crystal; space group; case; theory; result; measured
ZnCoRhO4; Imma; -; r²SCAN; "mass per unit volume 6.78 g/cc; signed distance to the hull of all other phases (positive above) 11 meV atom⁻¹; cohesive energy per atom 4.60 eV per atom"; -
tetragonal barium titanium niobium nitride (BaTiNb2N4); P4/nmm, No. 129; -; r²SCAN; "mass per unit volume 6.29 g/cc; signed distance to the hull of all other phases (positive above) 177 meV atom⁻¹; cohesive energy per atom 6.11 eV per atom; DOS at the Fermi level 0.36 per eV per atom"; -
orthorhombic YSiHBrF3; Cmcm, No. 63; -; r²SCAN; "mass per unit volume 2.92 g/cc; signed distance to the hull of all other phases (positive above) 77 meV atom⁻¹; cohesive energy per atom 4.81 eV per atom"; -
MgNiZn2Ge; P4/nmm; -; GGA-PBEsol; "mass per unit volume 6.26 g/cc; signed distance to the hull of all other phases (positive above) 97 meV atom⁻¹; DOS at the Fermi level 0.29 per eV per atom"; -
monoclinic thallium tantalum oxide (TlTaO3); P21/c, No. 14; -; r²SCAN; "mass per unit volume 8.69 g/cc; signed distance to the hull of all other phases (positive above) 16 meV atom⁻¹; cohesive energy per atom 6.15 eV per atom"; -
Nb2VO4; Cm; -; r2SCAN+U; "mass per unit volume 6.20 g/cc; signed distance to the hull of all other phases (positive above) 28 meV atom⁻¹"; -
tetragonal platinum boride (Pt2B); P42/mnm, No. 136; -; HSE; "mass per unit volume 16.80 g/cc; signed distance to the hull of all other phases (positive above) 58 meV atom⁻¹"; -
trigonal Cs3Ta3O6(BO3)2; P31m, No. 157; -; r²SCAN; "mass per unit volume 6.86 g/cc; cohesive energy per atom 6.41 eV per atom"; -
tetragonal Mg4Te3Br2; I-4m2, No. 119; -; r2SCAN+rVV10; "mass per unit volume 3.65 g/cc; signed distance to the hull of all other phases (positive above) 57 meV atom⁻¹; cohesive energy per atom 3.17 eV per atom"; -
rhombohedral silver uranium sulfide (AgUS3); R3c, No. 161; -; r²SCAN; "mass per unit volume 6.32 g/cc; signed distance to the hull of all other phases (positive above) 52 meV atom⁻¹; cohesive energy per atom 4.54 eV per atom"; -
tetragonal titanium iron hydride (Ti6Fe6H); P4/mmm, No. 123; -; r²SCAN; "mass per unit volume 6.28 g/cc; signed distance to the hull of all other phases (positive above) 47 meV atom⁻¹; cohesive energy per atom 4.71 eV per atom; DOS at the Fermi level 0.49 per eV per atom"; -
orthorhombic titanium platinum silicide (TiPtSi); Pnma, No. 62; nonmagnetic calculation; HSE; mass per unit volume 10.27 g/cc; -
ScTi2B4C; P63/mmc; -; r²SCAN; "mass per unit volume 4.29 g/cc; signed distance to the hull of all other phases (positive above) 2 meV atom⁻¹; cohesive energy per atom 6.72 eV per atom; DOS at the Fermi level 0.21 per eV per atom"; -
ilmenite-type ZnMnO3; -; -; r2SCAN+U; "mass per unit volume 5.72 g/cc; signed distance to the hull of all other phases (positive above) 8 meV atom⁻¹"; -
orthorhombic strontium copper oxide (SrCu10O6); C222, No. 21; -; r2SCAN+U; "mass per unit volume 5.67 g/cc; signed distance to the hull of all other phases (positive above) 27 meV atom⁻¹"; -
rhombohedral silver tantalum niobium oxide (Ag2TaNbO6); R3, No. 146; -; r²SCAN; "mass per unit volume 7.98 g/cc; signed distance to the hull of all other phases (positive above) 10 meV atom⁻¹; cohesive energy per atom 5.87 eV per atom"; -
ReRuOsB6; Amm2; -; r²SCAN; "mass per unit volume 11.16 g/cc; signed distance to the hull of all other phases (positive above) -1 meV atom⁻¹; cohesive energy per atom 6.92 eV per atom; DOS at the Fermi level 0.19 per eV per atom"; -
rhombohedral antimony nitride; R3m, No. 160; -; r²SCAN; "mass per unit volume 5.75 g/cc; cohesive energy per atom 3.02 eV per atom"; -
NaHf4S7; R3m; -; r2SCAN+rVV10; "mass per unit volume 6.48 g/cc; signed distance to the hull of all other phases (positive above) 70 meV atom⁻¹; cohesive energy per atom 5.83 eV per atom; DOS at the Fermi level 0.25 per eV per atom"; -
monoclinic tungsten sulfoselenide; Pm, No. 6; -; r2SCAN+rVV10; "mass per unit volume 8.26 g/cc; signed distance to the hull of all other phases (positive above) 8 meV atom⁻¹; cohesive energy per atom 5.46 eV per atom"; -
Be2Ge2As3P; C2; -; r²SCAN; "mass per unit volume 4.54 g/cc; signed distance to the hull of all other phases (positive above) 3 meV atom⁻¹; cohesive energy per atom 3.68 eV per atom"; -
monoclinic KNa3Li(CN2)2(N3); C2/m, No. 12; -; r²SCAN; "mass per unit volume 2.21 g/cc; cohesive energy per atom 4.36 eV per atom"; -
tetragonal magnesium iron vanadium oxide (Mg30FeVO32); P4/mmm, No. 123; -; r2SCAN+U; "mass per unit volume 3.74 g/cc; signed distance to the hull of all other phases (positive above) 15 meV atom⁻¹"; -
cubic La-Sn compound La3Sn; Pm-3m, No. 221; -; r2SCAN+rVV10; "mass per unit volume 7.07 g/cc; signed distance to the hull of all other phases (positive above) -11 meV atom⁻¹; cohesive energy per atom 4.62 eV per atom; DOS at the Fermi level 1.26 per eV per atom"; -
tetragonal scandium hafnium nitride (Sc2Hf5N8); I4/mmm, No. 139; -; GGA-PBEsol; "mass per unit volume 10.18 g/cc; signed distance to the hull of all other phases (positive above) 42 meV atom⁻¹; DOS at the Fermi level 0.13 per eV per atom"; -
orthorhombic scandium cobalt aluminum boride (ScCoAlB6); Pmma, No. 51; -; r²SCAN; "mass per unit volume 4.23 g/cc; signed distance to the hull of all other phases (positive above) 9 meV atom⁻¹; cohesive energy per atom 5.94 eV per atom; DOS at the Fermi level 0.16 per eV per atom"; -
orthorhombic BeSiN2; Pna21; -; r2SCAN+rVV10; "mass per unit volume 3.25 g/cc; signed distance to the hull of all other phases (positive above) -150 meV atom⁻¹; cohesive energy per atom 6.03 eV per atom"; density = 3.24 g/cm³ (298 K, X-ray)
orthorhombic ThTe2O6; Pbcn, No. 60; -; r2SCAN+rVV10; "mass per unit volume 7.42 g/cc; signed distance to the hull of all other phases (positive above) 50 meV atom⁻¹; cohesive energy per atom 5.29 eV per atom"; ThTe2O6 (cubic): density = 5.95 g/cm³ (X-ray density, powder X-ray diffraction)
orthorhombic yttrium nickel indium antimonide (Y3Ni3InSb2); Imm2, No. 44; -; r²SCAN; "mass per unit volume 6.86 g/cc; signed distance to the hull of all other phases (positive above) 84 meV atom⁻¹; cohesive energy per atom 4.52 eV per atom; DOS at the Fermi level 0.88 per eV per atom"; -
hexagonal indium molybdenum selenide (InMo3Se6); P-62m, No. 189; -; r²SCAN; "mass per unit volume 5.94 g/cc; signed distance to the hull of all other phases (positive above) 127 meV atom⁻¹; cohesive energy per atom 4.02 eV per atom; DOS at the Fermi level 0.54 per eV per atom"; -
tetragonal strontium bismuth oxide (Sr7Bi3O2); I4/mmm, No. 139; -; r2SCAN+rVV10; "mass per unit volume 5.94 g/cc; signed distance to the hull of all other phases (positive above) 54 meV atom⁻¹; cohesive energy per atom 3.97 eV per atom; DOS at the Fermi level 0.32 per eV per atom"; -
CuTe5; Cmcm; -; rev-vdW-DF2; "mass per unit volume 6.82 g/cc; DOS at the Fermi level 0.568 per eV per atom"; -